Task: estimate the hybrid DFT (HSE06) result for a Si dangling bond (backed by three Si, a model of the Pb1 centre) near the interface of SiO2/Si(001) interface (model 4) (0.8 Å into the Si from interface 2) (remark: one site in one model).
Answer: integrated spin density in charge state -1 0.00 Bohr magnetons, minimum bond length at the Si atom (Si–Si bond), charge state -1 2.389 Å and IAO charge of the Si atom, charge state -1 -0.37 e